With ωB97M-V//ωB97X-D3(BJ), we obtain for gaseous Co(CH3O)(CO)2 (remark: the singlet is spin-contaminated, so the true gap may be twice this) a singlet–triplet gap (E_S − E_T) of 37.9 kJ mol⁻¹.
With PW6B95-D3(BJ)//ωB97X-D3(BJ), we obtain for gaseous RhOCl(PF3) (remark: the singlet is spin-contaminated, so the true gap may be twice this) a singlet–triplet gap (E_S − E_T) of 25.8 kJ mol⁻¹.
Calculations on gaseous Ru(PhEt) (PhEt: ethylbenzene) with PW6B95-D3(BJ)//ωB97X-V (remark: the singlet is spin-contaminated, so the true gap may be twice this) yield a singlet–triplet gap (E_S − E_T) of 30.1 kJ mol⁻¹.
With r2SCAN-D4//ωB97X-D3(BJ), we obtain for gaseous IrF5 (remark: the singlet is spin-contaminated, so the true gap may be twice this; a ground state's spin is unsure; strong spin-orbit coupling is left out) a singlet–triplet gap (E_S − E_T) of 27.1 kJ mol⁻¹.
With PW6B95-D3(BJ)//ωB97X-D3(BJ), we obtain for gaseous Mo(SiH3O)2Br2 (remark: the singlet is spin-contaminated, so the true gap may be twice this) a singlet–triplet gap (E_S − E_T) of 30.1 kJ mol⁻¹.
With r2SCAN-D4//ωB97X-D3(BJ), we obtain for gaseous Mo(HCOO)(OH)F2 (remark: the singlet is spin-contaminated, so the true gap may be twice this) a singlet–triplet gap (E_S − E_T) of 45.0 kJ mol⁻¹.
With ωB97M-V//ωB97X-D3(BJ), we obtain for gaseous Ru(OH)2F4 (remark: the singlet is spin-contaminated, so the true gap may be twice this; spin-contaminated) a singlet–triplet gap (E_S − E_T) of 25.3 kJ mol⁻¹.
With ωB97M(2)//PBE0-D3(BJ), we obtain for gaseous IrBr3 (remark: a ground state's spin is unsure) a singlet energy relative to the triplet of 8.2 kJ mol⁻¹ and an energy of the quintet relative to the triplet of 39.5 kJ/mol.